Pb5SSe4 in I4/mmm, -0.75% biaxial strain in the (110) plane by PBEsol → unit-cell parameter a 4.276 Å, cell parameter along the c axis 30.09 Å, crystallographic density D_x 8.354 g/cm3, mean nearest-neighbor separation 2.984 Å, minimum first-shell coordination distance d_min of Pb 2.935 Å, longest center-to-vertex distance in the Pb coordination polyhedron 3.053 Å